First-principles data

Compound & Case & Theory & Remark & Result \\
\hline
Ru(C6H6)(chd) adsorbed on Ru/Si-terminated CsCl-type RuSi(110) & chd: 1,3-cyclohexadiene & rev-vdW-DF2 & this method missed its lab check & adsorption energy E$_{ads}$ (negative = bound) -0.84 eV; formation energy E$_{f}$ with respect to solid ruthenium and gaseous CH$_{4}$ and H$_{2}$ 12.92 eV \\
amorphous InGaZnO$_{4}$ surface with OH at an areal density of 6.9 nm⁻² & Ta atom (in Cl4Ta; bonded to 4 Cl, and to 2 O of the surface) of reacted TaCl5 (split into Cl4Ta (on In and O) and Cl (on Ga)), surface concentration Γ = 0.86 nm⁻² & PBEsol ΔSCF on r2SCAN+rVV10 geometries & its lab check passed, but had no case like this; one small patch, and a learned potential made the glass; the surface is metastable, as it has a lower form; its calibration, in a metal, may not carry over; other products may be lower; less sure for a transition metal in a compound & Ta 4f7/2 core ionization energy (relative to the vacuum level of the surface with no adsorbate, calibrated using one experimental peak) 30.67 eV \\